Computed values

manganese iridium nickel nitride (Mn₆IrNiN₂) (space group P4/mmm) | PBE | formation energy -0.1 eV per atom
CdBiS2Cl (space group Pnma), -3% biaxial strain in the (100) plane, other dimensions held | PBEsol | hole effective mass (harmonic mean over directions) 3.590 m_0 | strain energy per atom 16.77 meV/atom | average in-plane stress (σ_xx + σ_yy)/2 (tensile > 0) -3.976 GPa
strontium vanadium antimonide (SrVSb₂) (space group I4/mmm) | optB88-vdW (remark: not the ground state; doubtful: it includes the strain energy of another functional's geometry) | formation energy -0.4 eV per atom
HfVN2 (space group R-3m) | r²SCAN | density 10.51 g/cm³ | mean NN distance 2.156 Å | cell length a 3.100 Å | unit-cell edge length c 14.66 Å | ⟨d_NN⟩ (Hf site, 6-fold coordination) 2.189 Å
MoSi2-type Cr₂Al | optB88-vdW | density of states within about 0.2 eV of the Fermi energy 0.840 states/eV per atom | average Fermi velocity 2.750 10⁵ m/s
L10 PtPd (space group P4/mmm), +0.75% biaxial strain in the (001) plane | EAM (force field) | strain energy per atom 1.052 meV/atom | average in-plane stress (σ_xx + σ_yy)/2 (tensile > 0) 1.509 GPa
Nb₂AlC MAX phase | PBE | cell volume per atom 15 Å³/atom
ThCN (space group C2/m), -2% biaxial strain in the (100) plane | r²SCAN | strain energy per atom 4.535 meV/atom | average in-plane stress (σ_xx + σ_yy)/2 (tensile > 0) -2.396 GPa
Ni-Fe compound NiFe (space group C2/m), +1.5% biaxial strain in the (100) plane | PBE | maximum first-shell Fe–neighbour separation r_max 2.591 Å | lattice strain perpendicular to the (100) planes -0.952 %
cadmium zinc oxide (CdZnO₂) (space group R3m) | SevenNet-l3i5+D3(BJ) (machine-learned potential) | lowest ω_opt(Γ) (< 0 if imaginary) 60.30 cm⁻¹
W2AlN3 (space group Immm), at 8 GPa | PBEsol | cell length a 2.808 Å | b-axis length 4.126 Å | unit-cell edge length c 9.553 Å | density 13.11 g/cm³ | mean NN distance 2.014 Å
yttrium monoaluminate (space group R3̄c), -2.4% uniaxial strain along [0001] | HSE06@PBE | calculated smallest direct gap 6.951 eV
barium titanium tantalum oxide (Ba₂TiTaO₆) (space group P4/mmm), +1.12% shear strain between [100] and [001] | PBE | mean NN distance 2.181 Å | shortest center-to-vertex distance in the Ta coordination polyhedron 2.015 Å | maximum first-shell Ta–neighbour separation r_max 2.037 Å
Ti7IrSi8 (space group Pm), +1% biaxial strain in the (001) plane | PBEsol | calculated energy gap 0.0 eV
Ga₇P₂As₅ (space group R3m) | LDA | formation energy -0.4 eV per atom
strontium gallium phosphide (Sr₆GaP₅) (space group P6₃/mcm) | optB88-vdW | hole effective mass (harmonic mean over directions) 0.957 m_0